Computed values

* Li2Ca2STeF2 (P4mm, no. 99): rev-vdW-DF2 median ħω of optical transitions 5.748 eV, hole eff. mass (directional harmonic avg.) 0.589 mₑ